r2SCAN meta-GGA run on a-InGaZnO4, Ga atom (bonded to 4 O; 3.40 Å from the defect) at interstitial H (charge -1; as a hydroxyl; nearest metals Zn at 2.3 Å, Zn at 2.5 Å, Zn at 2.6 Å, In at 2.7 Å and Ga at 3.3 Å) (remark: such values missed their lab check; a learned potential made the glass; it may ionize in a larger cell; metals trap two of the electrons, and in HSE06 such forms are almost never as stable as charge +1) finished: C_Q (e²qQ/h) of ⁷¹Ga = 15.8 MHz, ηQ = 0.58